Simulation summary

| Compound | Symmetry | Case | Method | Remark | Result |
|---|---|---|---|---|---|
| MnRhAl2 | I4/mmm | - | GGA-PBEsol | - | compression modulus 158 GPa |
| SiB20P20 | I41md, tetragonal | - | r²SCAN | - | magnetic moment per atom 0.00 μB per atom |
| IrBe3 | Pmmn, orthorhombic | - | GGA-PBEsol | - | magnetic moment per atom 0.00 μB per atom |
| V3Mn4Ga | Im-3m, cubic | double counting: fixed, kelvin: 600 | PBEsol+DMFT at 600 K with a fixed double counting, paramagnetic | - | PM-state E_gap (DMFT) 0.0 eV; m*/m_DFT from DMFT 2.00; Sommerfeld parameter γ per f.u. in dynamical mean-field theory (DMFT) 63.9 mJ/(mol K²); largest long-lived local moment along one axis in paramagnetic DMFT 0.90 μB; largest equal-time local moment ⟨m_z²⟩^(1/2) from dynamical mean-field theory (DMFT) 2.22 μB |
| V3In | Cmcm | - | r²SCAN | - | density 7.11 g/cc; atomisation energy per atom 4.09 eV atom⁻¹; D(E_F) 0.654 per eV per atom |
| CsMoO3F | P4bm, tetragonal | - | r2SCAN+rVV10 | - | density 4.94 g/cc; ΔE vs. competing phases 5 meV atom⁻¹; atomisation energy per atom 5.17 eV atom⁻¹ |
| BaAg2O2 | I41/amd | - | r²SCAN | - | shear modulus 21 GPa; Young's modulus 57 GPa |
| MgCo2O3 | P-3m1, trigonal | - | r2SCAN+U | - | cell volume per atom 9.6 Å3/atom |
| CoRuSi2 | P21, monoclinic | - | r²SCAN | the magnetic order is undecided | magnetic moment per atom 0.00 μB per atom |
| SnMo2Se5 | P21/c, monoclinic | - | r2SCAN+rVV10 | - | cell volume per atom 22.7 Å3/atom |
| YVGe | I4/mmm, tetragonal | double counting: fixed, bands: r2scan, kelvin: 600 | r2SCAN+DMFT at 600 K with a fixed double counting | - | proportion of states on the magnetic ions at the poorer edge of the DMFT band gap, defined as 0 if the gap is absent or set by a broad band 0.00 % |
| Ge3WN6 | P-6m2, hexagonal | - | r²SCAN | - | magnetic moment per atom 0.00 μB per atom |
| CaIn2 | P63/mmc, hexagonal | - | revTPSS | - | density 5.70 g/cc; D(E_F) 0.18 per eV per atom |
| LiMn2Pd3 | I41/amd, tetragonal | - | r²SCAN | - | magnetic moment per atom 0.00 μB per atom |
| FeScTiO5 | P21/c | - | r2SCAN+U | - | maximum on-site magnetic moment 3.84 μB; volume magnetization μ_0M 0.00 T; E(lowest non-FM order) − E(FM) -135.5 meV per magnetic atom |
| Co2Pd5PbSeS | I4mm | - | r²SCAN | - | maximum on-site magnetic moment 1.39 μB; volume magnetization μ_0M 0.21 T; magnitude of the spin polarization at the Fermi level 14 %; E(lowest non-FM order) − E(FM) 15 meV per magnetic atom |
| GeMo2N4 | Aea2, orthorhombic | - | r²SCAN | - | ΔE_f -0.32 eV atom⁻¹ |
| PdGa2Se4 | I4/m, tetragonal | - | r2SCAN+rVV10 | - | magnetic moment per atom 0.00 μB per atom |
| GaSnO2 | P-3, trigonal | - | r2SCAN+rVV10 | - | cell volume per atom 15.5 Å3/atom |
| AlB2P3 | Imm2, orthorhombic | - | r²SCAN | - | shear modulus 102 GPa; Young's modulus 243 GPa |
| MnFe2Se4 | Pban, orthorhombic | - | r2SCAN+rVV10 | - | maximum on-site magnetic moment 4.04 μB; volume magnetization μ_0M 0.00 T; E(lowest non-FM order) − E(FM) -408.1 meV per magnetic atom |
| SiP2N4S | P3, trigonal | - | r2SCAN+rVV10 | - | magnetic moment per atom 0.00 μB per atom |
| Cu3ZnO4 | C222 | - | r²SCAN | - | ΔE_f -0.95 eV atom⁻¹ |
| BaSrCrRuO6 | F-43m, cubic | - | r²SCAN | - | density 6.48 g/cc; ΔE vs. competing phases 27 meV atom⁻¹; atomisation energy per atom 5.45 eV atom⁻¹ |